Computed values

## Sr₃Ge₂O₇ [I4/mmm]
r²SCAN results
mean Sr Bader volume: 15.4 Å³
mean Ge Bader volume: 6.0 Å³
mean O Bader volume: 12.5 Å³